compound; system; method; remark; result
CaCu5-type LaCu5; monocrystalline with (0001) top facet, current flow in the plane of that facet and normal to [11-20], zero surface specularity; r²SCAN + a Boltzmann size-effect model; "not checked against measurements; its bulk resistivity comes from a calculation that missed its lab check; the phonons aren't converged"; "electrical resistivity at T = 295 K for a square cross-section interconnect line with 5 nm width 60.8 μΩ cm; electrical resistivity at T = 295 K for a square cross-section interconnect line with 10 nm width 47.0 μΩ cm; electrical resistivity at T = 295 K for a square cross-section interconnect line with 20 nm width 40.0 μΩ cm"
magnesium-doped tetragonal Hf0.5Zr0.5O2 (space group P42/nmc) with Mg on 3.12% of its cation sites and compensating vacancies on 1.56% of its O sites; in-plane lattice fixed to the polar phase's (111) plane at -1% biaxial strain, most stable orientation of this phase, one Zr16Hf15MgO63 special quasirandom structure; HSE06 on r²SCAN+rVV10 geometries; "the same calculation in r2SCAN+rVV10 missed its lab check; the tetragonal cell is distorted, and is tetragonal only on average"; energy difference from the polar Pca2_1 film, E − E_film(Pca2_1) 29.9 meV per formula unit
reaction Ru(Me-amd)2(CO)2* → Ru(Me-amd)2(CO)* + CO* on Ru/Si-terminated CsCl-type RuSi(110); Me-amd: N,N'-dimethylacetamidinate; optB88-vdW//rev-vdW-DF2; "the same calculation in rev-vdW-DF2 missed its lab check; no saddle, as the path falls straight to the products; the top lies below the separated reactants or products"; "peak energy of the proposed reaction pathway with respect to the adsorbed reactant -0.03 eV; maximum energy along the proposed reaction path, relative to the gas-phase reactant -1.13 eV"
gas-phase dissociative ionization e⁻ + Rh(CO)(CNMe) → Rh(CO) + CNMe⁺ + 2 e⁻; CNMe: methyl isocyanide; ωB97M-V//ωB97X-D3(BJ); not checked against measurements; thermochemical threshold Eth(0 K) 13.09 eV